formula & space group & system & theory & remark & result \\
\hline
K2FeS2O6 & C2/m & - & PBE+U & - & net magnetization 0.00 μB/atom \\
AlBN₂ & P6̄m2 & - & LDA & - & computed VBM–CBM gap 1.97 eV \\
Zr₃NiGe₃ & C2/m & - & PBE & - & ΔH_f -0.80 eV per atom \\
Hf2N & P42/mnm & +0.75% biaxial strain in the (001) plane & PBE & - & D(E) averaged from about 0.2 eV below to about 0.2 eV above E_F 0.408 states/eV per atom \\
MnFe₄ & I4/mmm & - & PET-OMat-S (machine-learned potential) & - & B_0 64 GPa \\
Al2NP & R3m & - & PBEsol & without LO-TO splitting & maximum zone-center phonon frequency (no LO-TO splitting) 639 1/cm \\
Hg₃S₂Te & P3m1 & on the lattice of Cd3S2Te & PBEsol & - & isotropic shear modulus μ (Hill approximation) 12.13 GPa; Young's modulus E in the Hill approximation 33.99 GPa; stiffness matrix element C11 79.35 GPa; stiffness matrix element C12 48.17 GPa; stiffness matrix element C13 43.80 GPa; stiffness matrix element C33 88.55 GPa \\
ScAl₂P₃ & P6̄m2 & - & r2SCAN & doubtful: it includes the strain energy of another functional's geometry & ΔH_f -0.77 eV per atom \\